ωB97X-D3(BJ) predicts that the transition state for gas-phase ligand exchange between SiH3N(CH3)2 and AlI3 to give SiH2IN(CH3)2 and AlHI2 (singlet path) has a breaking silicon–hydrogen bond distance of 1.76 Å, a bond order (Mayer) of the Si–H bond undergoing cleavage of 0.40, a breaking aluminum–iodine bond distance of 2.54 Å, a bond order (Mayer) of the Al–I bond undergoing cleavage of 0.83, a r_Si–I (forming bond) of 2.88 Å and a BO_Mayer(Si–I) of the forming bond of 0.46. ωB97X-D3(BJ) predicts that the gas-phase formation of SiH2Cl2 and SiH3SiH2Cl from SiHCl3 and Si2H6 via ligand exchange has a Si-H distance (new bond, first product) of 1.47 Å, a Mayer bond order between the newly bonded Si and H atoms in the first product of 0.94, a net atomic charge of Si in the first product by Hirshfeld partitioning of 0.35 e, a Si-Cl distance (new bond, second product) of 2.06 Å, a Mayer bond order of the second product's new silicon–chlorine bond of 1.11 and a reaction-site Si charge in product 2 (Hirshfeld partitioning) of 0.25 e.